Computed values

According to HSE06+SOC, silver sulfide (Ag2S3) (space group Fdd2) has an intrinsic electron or hole concentration at 900 K of 2.5e+15 cm^-3.